DFT results

We ran DFT (r2SCAN) on Sr3Ni3Ga4 (space group R3m) and found that its magnetization M is 0.00 Bohr magnetons per atom. When hexagonal Lu$_2$ReIr$_3$ intermetallic (space group P6$_3$/mmc) is calculated with DFT (r2SCAN), the mean formation energy of a set of vacancies is 2.28 eV. We ran DFT (r2SCAN) on triclinic In$_8$Cr(PF$_6$)$_7$F$_6$ (space group P1) and found that its modulus of elasticity in shear is 4 GPa and its Young's modulus is 12 GPa. When monoclinic Pr$_3$Si$_2$S$_8$Br (space group C2/c) is calculated with hybrid DFT (HSE06) (remark: 4f levels left out), the computed min. direct gap is 3.71 eV and the computed electronic band gap E$_g$ with SOC included is 3.64 eV. We ran evGW0 on monoclinic SrZrGeO$_5$ (space group C2/c) and found that its computed bandgap energy is 6.62 eV. When L21 Co$_2$ZnGe is calculated with DFT (r2SCAN), the computed bandgap energy is 0.00 eV. When PbCu3S4 (space group P3m1) is calculated with DFT (r2SCAN), the enthalpy of formation is -0.35 eV atom⁻¹. When beta-Li$_3$TaO$_4$ is calculated with hybrid DFT (HSE06), the enthalpy of formation is -2.58 eV atom⁻¹.